DFT results

[r2SCAN] tetragonal Ca₁₃La₃O₁₄ (P4mm, No. 99): volume per atom = 15.6 Å^3/atom
[r²SCAN+rVV10] monoclinic KBi₂VO₆ (Cc, No. 9): volume per atom = 16.3 Å^3/atom
[r2SCAN] monoclinic U₃N₅ (C2/c, No. 15): volume per atom = 14.3 Å^3/atom
[r2SCAN] monoclinic niobium dinitride (NbN₂) (C2/m, No. 12): volume per atom = 10.1 Å^3/atom
[r²SCAN+rVV10] trigonal BiInNbTe₅ (P3, No. 143): volume per atom = 33.9 Å^3/atom
[r²SCAN+rVV10] triclinic IrWO₅ (P-1, No. 2): volume per atom = 11.3 Å^3/atom
[r2SCAN] monoclinic Ca₃O₂Br₂ (C2/m, No. 12): volume per atom = 22.2 Å^3/atom
[r²SCAN+rVV10] orthorhombic FeGeS₂ (Pnma, No. 62): volume per atom = 19.9 Å^3/atom